HISS + transition-state theory with a kT/h prefactor predicts that a Si dangling bond (backed by two O and one Ge) near the interface of SiO2 on Ge(001) (1.1 Å into the amorphous SiO2 from interface 2, total charge +1, reaction: Si-H + H on an anion → bare Si + H2) (remark: one path at one site in one model; the bonds that change differ from those named; the reactants have a lower arrangement; the same calculation in HSE06 missed its lab check) has an order of magnitude, log10(k/s⁻¹), of the forward rate with zero-point vibrational energy correction at 125 °C of 4.5 and an order of magnitude, log10(k/s⁻¹), of the forward rate with zero-point vibrational energy correction at 400 °C of 8.2.
B2GP-PLYP-D3(BJ)//ωB97X-D3(BJ) predicts that the gas-phase dissociative electron attachment e⁻ + GaCl2(OMe) → GaCl2⁻ + OCH3 (remark: not checked against measurements) has a thermodynamic threshold (T = 0 K) of 0.67 eV.